First-principles data

formula, case, method, remark, ¹¹⁵In C_Q [MHz]
a-InGaZnO4 at a low density of 4.75 g/cm³, "In atom (bonded to 5 O; 3.18 Å from the defect) at an O vacancy holding one H (charge +1; as H on metal; the missing O was bonded to 2 In, 1 Ga and 1 Zn; nearest metals Zn at 2.1 Å, Ga at 2.2 Å, In at 2.6 Å, In at 2.7 Å and Ga at 3.3 Å)", HSE06 on r2SCAN geometries, "such values missed their lab check, which had only other elements; a learned potential made the glass; the sign means little, as η is near 1", -109